Computed values

4H-SiC (space group P63mc), interstitial As, 4H polytype, neutral, 1 unpaired electron, 1e20 defects/cm³, averaged over directions
functional: HSE06 (partly with r2SCAN force constants) + T-matrix and Boltzmann transport
remark: the same calculation in r2SCAN missed its lab check; leaves out scattering by the defect's spin or reorientation; from a small supercell, whose images affect the defect strongly
lattice thermal conductivity at 200 K: 227 W/(m K)
lattice thermal conductivity at 400 K: 111 W/(m K)
lattice thermal conductivity at 600 K: 78.4 W/(m K)

diamond (C), substitutional calcium impurity, charge state +2, 2 unpaired electrons, free-carrier scattering neglected, defect concentration 1 × 10²⁰ cm⁻³
functional: r2SCAN + T-matrix and Boltzmann transport
remark: this method missed its lab check on dopants that give free carriers; leaves out scattering by the defect's spin or reorientation; may not be converged in the phonon mesh; rough, as its spin state depends on the k-points
lattice thermal conductivity at 200 K: 650 W/(m K)
lattice thermal conductivity at 400 K: 422 W/(m K)
lattice thermal conductivity at 600 K: 372 W/(m K)

ZnInGaO4 (space group R3m), Mn on Zn's site, ordered model, charge +1, 4 unpaired electrons, no free-carrier scattering, 1e20 defects/cm³, averaged over directions
functional: HSE06 (partly with r2SCAN force constants) + T-matrix and Boltzmann transport
remark: the same calculation in r2SCAN missed its lab check on dopants that give free carriers; the defect's scattering is probably a little low; leaves out scattering by the defect's spin or reorientation; the real, disordered material conducts heat much less well
lattice thermal conductivity at 200 K: 37.1 W/(m K)
lattice thermal conductivity at 400 K: 16.0 W/(m K)
lattice thermal conductivity at 600 K: 10.2 W/(m K)